Q: What does HSE06 give for a neutral Zn monovacancy in ordered Mg$_{0.5}$Zn$_{0.5}$Sc (#99) (32-site supercell)?
A: The density of states within about 0.4 eV of the Fermi level is 0.709 states/eV per atom.

Task: estimate the HSEsol result for CaAu (#63).
Answer: density of states within about 0.4 eV of the Fermi level 0.423 states/eV per atom

Q: What does HSE06 give for neutral Hf on the Zr site (next to 2 C and 4 N) in Hf$_3$Zr$_3$CN$_3$ (#1) (30-site supercell)?
A: The density of states within about 0.4 eV of the Fermi level is 0.396 states/eV per atom.

Task: estimate the PBEsol result for Si$_7$C (#6).
Answer: density of states within about 0.4 eV of the Fermi level 0.119 states/eV per atom

Q: What does vdW-DF-cx give for Sr on the Ba site in BaCd$_2$ (#74) (site fraction 1/8)?
A: The density of states within about 0.4 eV of the Fermi level is 0.752 states/eV per atom.

Task: estimate the r2SCAN result for a neutral native La interstitial in Mg$_2$La$_2$Sb$_2$N (#139) (35-site supercell).
Answer: density of states within about 0.4 eV of the Fermi level 0.389 states/eV per atom

Task: estimate the HSE06 result for Ga$_4$AlN$_4$P (#44).
Answer: density of states within about 0.4 eV of the Fermi level 0.023 states/eV per atom

Task: estimate the HSEsol result for ZrCoSi (#62).
Answer: density of states within about 0.4 eV of the Fermi level 0.448 states/eV per atom